Computed values

Q: What does r²SCAN give for Mn4Fe10AlB4 [P-42m]?
A: The volume is 10 Å³ per atom.